O$_{9}$Pb$_{2}$Re$_{2}$ (101) surface (I-4)
functional: DFT (r2SCAN)
remark: perhaps lowered by a distortion
surface energy γ: 0.20 J m-2

TbInF4 (Cm), (001) surface
functional: DFT (r2SCAN)
surface energy γ: 0.02 J m-2